We ran r2SCAN on a single interstitial Rh atom in a-Y₂Si₂O₇ (total cell charge +2, mean over cells of the lowest-energy site) (remark: a learned potential made the glass) and found that its net atomic charge of Rh from Bader analysis is 1.01 e and its N↑ − N↓ is 1 μB. When an extra rhodium atom in phosphosilicate glass with a 1:8 P-to-Si ratio (total cell charge +3, mean over cells of the lowest-energy site) is calculated with r2SCAN (remark: the glass is a bond-switching model), the net atomic charge of Rh from Bader analysis is 1.47 e and the N↑ − N↓ is 2 μB.